Simulation summary

We ran SCAN+rVV10 on Ti3Ag5 (Amm2, orthorhombic) and found that its mean atomic volume is 16.7 Å3/atom.

We ran PET-OMat-S (machine-learned potential) on NbMnRuIr (F-43m, cubic) ((111)-plane biaxial strain: -0.5%) and found that its mean atomic volume is 15.2 Å3/atom.

When GdTlS2 (R-3m, rhombohedral) is calculated with PET-OMat-S (machine-learned potential), the mean atomic volume is 27.1 Å3/atom.

When Ag5Al (P4/mmm, tetragonal) is calculated with r2SCAN+SOC, the mean atomic volume is 16.9 Å3/atom.